compound; space group; case; functional; remark; result
Ir2Fe5CrN2; I4/mmm, no. 139; -; r2SCAN; doubtful; enthalpy of formation -0.12 eV per atom
Al2MoTa3C2; P3m1, no. 156; -; optB88-vdW; doubtful: it includes the strain energy of another functional's geometry; enthalpy of formation -0.50 eV per atom
A15 SnV3; Pm-3n, no. 223; ε_biax = -0.5% in the (001) plane; PBEsol; -; softest optical mode frequency at q = 0 (negative if unstable) 90.70 cm^-1
ZnCd2BeTe4; R3m, no. 160; -; r2SCAN; -; enthalpy of formation -0.48 eV per atom